Computed values

r²SCAN predicts that tetragonal CrNb21O17 in P4/mmm has a density of 7.34 g/cm³, a cohesive energy of 6.66 eV/atom and a states at Fermi level of 0.395 per eV per atom.
r²SCAN+D4 predicts that monoclinic C13H7N3Se in P21 has a density of 1.81 g/cm³ and an energy above competing phases of 285 meV/atom.
r²SCAN predicts that Mn2AlSi3B24 in Pmn21 has a density of 2.81 g/cm³, an energy above competing phases of 88 meV/atom and a cohesive energy of 5.77 eV/atom.
r²SCAN+U predicts that monoclinic CoCuO2 in C2/m has a density of 6.46 g/cm³.
r²SCAN predicts that orthorhombic Ag2IrO6W in Cmcm has a density of 9.18 g/cm³, an energy above competing phases of 126 meV/atom, a cohesive energy of 4.93 eV/atom and a states at Fermi level of 0.36 per eV per atom.
r²SCAN predicts that orthorhombic CY9 in C2221 has a density of 4.39 g/cm³, an energy above competing phases of 26 meV/atom, a cohesive energy of 4.57 eV/atom and a states at Fermi level of 0.54 per eV per atom.
r²SCAN+U predicts that Ba3Ni2SeO9 in R3m has a density of 6.28 g/cm³.
r²SCAN+rVV10 gives tetragonal AsCr2 in P4/nmm a density of 6.47 g/cm³, a cohesive energy of 3.71 eV/atom and a states at Fermi level of 0.499 per eV per atom. Experiment gives it a density of 7.04 g/cm³ (tetragonal, 298 K).